Pt4ZnAu3 (space group Fmm2) was studied in LDA (remark: doubtful: it includes the strain energy of another functional's geometry), where its excess enthalpy over a mechanical mixture of Pmmn PtZn and Pmmn PtAu equals -15.31 meV per atom.